First-principles data

monoclinic MoReS3Se (P2/m) / v2-sregTM / average DOS within approximately ±0.4 eV of the Fermi level 0.431 states/eV per atom
tetragonal palladium(II) selenide (P4_2/mmc), As substituting for Se (As_{Se}), 6.25% As substitution / r²SCAN / cell length a 3.646 angstrom / length of lattice vector c 6.550 angstrom / ⟨d⟩ from the doped site to its 4 NNs 2.396 angstrom / relative variation of the volume per atom -0.481 %
monoclinic Pd3Zn2O8 (C2/m), neutral Pd self-interstitial (Pd_{i}), 26-atom supercell, referenced to the pure elements / HSE06 (remark: doubtful: it includes the strain energy of another functional's geometry) / formation energy E_f 2.89 eV
orthorhombic In7P4As2Sb (Imm2), Mg substituting for In (Mg_{In}) (site 6 of 7), sublattice concentration 1/14 / SCAN+rVV10 / calculated largest spacing between adjacent energy levels near the Fermi level 0.259 eV / calculated electronic gap between occupied and empty levels 0.000 eV